Calculated properties

PBE predicts that marcasite-type copper diselenide (010) (thickness t = 9.2 Å) (remark: doubtful: it includes the strain energy of another functional's geometry) has a surface formation energy of 0.16 J/m².

PBEsol gives orthorhombic ordered Mg0.8Zn0.2O (001) [#71] (thickness t = 14.9 Å) a surface formation energy of 2.33 J/m².

PET-OMAD-S (machine-learned potential) gives C54 titanium disilicide (100) (thickness t = 4.8 Å) a surface formation energy of 2.21 J/m².

PBEsol gives orthorhombic RePtS2Te2 (110) [#44] (thickness t = 15.3 Å) a surface formation energy of 0.45 J/m².

PBE predicts that the (10-10) surface of Li5Bi [R32] (7.6 Å film) has a surface formation energy of 0.37 J/m².

PBE gives rock salt yttrium antimonide (001) [#225] (thickness t = 12.2 Å) (remark: doubtful: it includes the strain energy of another functional's geometry) a surface formation energy of 0.50 J/m².

PET-OMat-S (machine-learned potential) gives the (100) surface of Al2GaPAs2 [Imm2] (9.9 Å film) a surface formation energy of 0.71 J/m².

ADP (force field) gives bcc niobium (111) (thickness t = 8.6 Å) a surface formation energy of 2.03 J/m². As measured, Nb (Im-3m) has a mean surface energy of 2.1 J/m² (high temperature, printed temperature unit doubtful).

MEAM (force field) gives orthorhombic PdNi2 (010) [#71] (thickness t = 5.3 Å) a surface formation energy of 1.82 J/m².

PET-MAD-S 1.6+D3(BJ) (machine-learned potential) predicts that the (110) surface of K2RbCl3 [I4/mmm] (12.7 Å film) has a surface formation energy of 0.21 J/m².

PBEsol predicts that rhombohedral ordered CdS0.5Se0.5 (11-20) [#160] (thickness t = 4.3 Å) (remark: doubtful: it includes the strain energy of another functional's geometry) has a surface formation energy of 0.31 J/m².

PET-OMAD-S (machine-learned potential) predicts that trigonal In2AlAsSb2 (11-20) [#156] (thickness t = 4.5 Å) has a surface formation energy of 0.39 J/m².

PBE predicts that orthorhombic Ga3PAs2 (100) [#44] (thickness t = 7.9 Å) (remark: doubtful: it includes the strain energy of another functional's geometry) has a surface formation energy of 0.60 J/m².

PBEsol gives the (010) surface of HfWN2O2 [Pc] (10.1 Å film) a surface formation energy of 0.66 J/m².

PBE gives monoclinic AlCu (100) [#12] (thickness t = 4.3 Å) a surface formation energy of 0.86 J/m².

PET-OMAD-S (machine-learned potential) gives monoclinic Al5InAs6 (010) [#8] (thickness t = 12.2 Å) a surface formation energy of 0.76 J/m².